Computed values

MnAl2B2 in P4/mbm by MGGAC → magnetic moment 0.4 μB per atom
NaYCo$_{4}$O$_{8}$ in F$\bar{4}$3m, #216 by DFT (PBEsol) → volume 10 Å³ per atom